Calculated properties

Calculations on rutile VO2 (space group P42/mnm) (-0.5% biaxial strain in the (001) plane) with SCAN (remark: doubtful) yield a density of states within about 0.2 eV of the Fermi energy of 0.911 states/eV per atom. Calculations on MnFePdNi (space group Cmmm, No. 65) (at 1.5 GPa) with r²SCAN yield a density of states within about 0.2 eV of the Fermi energy of 0.611 states/eV per atom, a spin polarization near EF of -20.62 % and a largest atomic spin magnetic moment of 2.917 Bohr magnetons. Calculations on WPtSe4 (space group P3m1, No. 156) with PET-OMat-S (machine-learned potential) (remark: doubtful: it includes the strain energy of another functional's geometry) yield a ΔHf of -0.3 eV/atom. With PET-MAD-S 1.6 (machine-learned potential), we obtain for HfSnO4 (space group Pmma) (-4.5% biaxial strain in the (100) plane) an average volume per atom of 19 A^3/atom. With GGA-PBE, we obtain for TiW2NbS8 (space group P3m1, No. 156) (+2% biaxial strain in the (0001) plane) a theoretical E_gap of 0.0 eV. Calculations on Y3LuO6 (space group R3, No. 146) (+3.6% biaxial strain in the (0001) plane) with LAK yield a theoretical E_gap of 4.4 eV. With PBE+U, we obtain for V2Rh4O9 (space group Pbam, No. 55) a cell parameter a of 6.463 Å, a unit-cell edge length b of 8.334 Å and a lattice constant c of 6.647 Å. Calculations on an isolated sheet of GeSSe with r²SCAN (remark: doubtful) yield an ionization potential of 6.0 eV. Calculations on ZrWN (space group P4/nmm) with PET-OMAD-S (machine-learned potential) yield a C44 of 37.16 GPa, a Poisson's ratio (Voigt–Reuss–Hill average) of 0.362, a longitudinal wave velocity of the polycrystalline aggregate of 4.599 km s⁻¹, a transverse elastic wave velocity in the polycrystal of 2.137 km s⁻¹ and a θD from elastic constants of 297.5 K. With SevenNet-0 (machine-learned potential), we obtain for GeTi2O6 (space group C2, No. 5) a bulk modulus B0 of 17 GPa. With vdW-DF-cx, we obtain for V2HfCN2 (space group P3m1, No. 156) a density of states within about 0.2 eV of the Fermi energy of 0.594 states/eV per atom. With PW91, we obtain for ScInN2 (space group P4/mmm, No. 123) (-3% uniaxial strain along [110], other dimensions held) (remark: without LO-TO splitting) a highest-frequency Γ mode without LO–TO splitting of 499 cm⁻¹. With GGA-PBEsol, we obtain for MnFeCo3Pt3 (space group R-3m, No. 166) (on the lattice of MnFeCo3Ni3) (remark: doubtful) a density of states within about 0.2 eV of the Fermi energy of 1.088 states/eV per atom and a spin polarization near EF of 9.26 %. Calculations on Nb2TiVSi4 (space group Pmm2, No. 25) with GGA-PBEsol yield an average volume per atom of 15 A^3/atom. With WC, we obtain for 2H-CuAlO2 a theoretical lowest direct bandgap of 2.511 eV. With SevenNet-0 (machine-learned potential), we obtain for Ru3Co2Ga5 (space group R-3m, No. 166) a bulk modulus B0 of 183 GPa.